Calculated properties

AuCu3-type LaPb₃, r2SCAN structure by r²SCAN with spin–orbit coupling → product ρλ of resistivity and mean free path (constant mean free path) 13.0 ×10⁻¹⁶ Ω m²